magnesium and hafnium co-doped zinc blende Al0.67Sc0.33N, 8.33 at.% Mg and 8.33 at.% Hf on the cation sublattice, fully relaxed, single Al24Sc16Hf4Mg4N48 SQS by HSE06 on r2SCAN+rVV10 geometries (remark: not checked against measurements) → highest occupied level relative to that of the wurtzite phase, aligned at the anions -0.04 eV, CBO with respect to the wurtzite phase (anion-aligned, positive if higher than in wurtzite) -0.37 eV
layered hexagonal (held flat) GaN with Ge on 12.5% of the cation sites and compensating vacancies on 4.17% of the cation sites, stress-free, one quasi-random Ga40Ge6N48 cell by HSE06 on r2SCAN+rVV10 geometries (remark: not checked against measurements) → highest occupied level relative to that of the wurtzite phase, aligned at the anions -0.45 eV, CBO with respect to the wurtzite phase (anion-aligned, positive if higher than in wurtzite) -0.11 eV
rocksalt-structured Ga0.75Sc0.25N with substitutional Y at a cation fraction of 16.7%, fully relaxed, single Ga28Sc12Y8N48 SQS by HSE06 on r2SCAN+rVV10 geometries (remark: not checked against measurements) → highest occupied level relative to that of the wurtzite phase, aligned at the anions 0.59 eV, CBO with respect to the wurtzite phase (anion-aligned, positive if higher than in wurtzite) -0.14 eV
layered hexagonal Al0.75Sc0.25N (layers constrained to be planar) co-doped with 8.33% Hf on the cation sublattice and 8.33% C on the anion sublattice, fully relaxed, single Al32Sc12Hf4C4N44 SQS by HSE06 on r2SCAN+rVV10 geometries (remark: not checked against measurements) → highest occupied level relative to that of the wurtzite phase, aligned at the anions 0.81 eV, CBO with respect to the wurtzite phase (anion-aligned, positive if higher than in wurtzite) -0.40 eV